Simulation summary

GGA-PBEsol run on interfacial Zr at coincident Mo(110)/Ru(0001), areal solute density 1/1.05 nm⁻², commensurate 15:16 surface cells, θ = 24.7°, ε(Ru) = 3%, 0.9% (remark: not checked against measurements; an idealized interface, with no sites tried inside the Ru) finished: segregation energy from a substitutional site in bulk Mo (negative if bound) (most stable site) = -0.36 eV
GGA-PBEsol run on Na segregated at the Σ9 (114)[1-10] symmetric tilt grain boundary in bcc Mo, one segregated atom for every 0.84 nm² of boundary (remark: the same calculation in r2SCAN missed its lab check) finished: segregation energy from a substitutional site in bulk Mo (negative if bound) (most stable site) = -1.59 eV
r²SCAN run on Ni segregated to the coincidence interface between Mo(110) and N-terminated wurtzite AlN(000-1), areal solute density 1/0.84 nm⁻², commensurate 6:5 surface cells, θ = 19.5°, ε(AlN) = 1.4%, -0.6% (remark: not checked against measurements; an idealized interface, with no sites tried inside the AlN) finished: segregation energy from a substitutional site in bulk Mo (negative if bound) (most stable site) = -1.02 eV